Simulation summary

Ga3Mg3N5 (space group P2_1/c) by DFT-r2SCAN => lowest direct bandgap of the r²SCAN bands used as model input 1.65 eV